Simulation summary

With r2SCAN+D3(BJ)-ATM, we obtain for CeSnO4 (P4/nmm) (2 + 2 superlattice) a volume of 12 Å³ per atom.